When S1 Sn5 Te4 [Imm2, orthorhombic] (at 8 GPa) is calculated with r²SCAN, the calculated bandgap energy is 0.00 eV.